When HfTiO4 (orthorhombic, Pbcn) is measured, the optical gap is 3.42 eV (film, annealed, indirect allowed transition, XPS Hf:Ti 0.38:0.62, optical absorption). With vdW-DF2, we obtain for HfTiO₄ (space group Pmn2₁) a theoretical maximum gap around the Fermi energy of 3.187 eV and a theoretical HOMO-LUMO gap of 3.187 eV.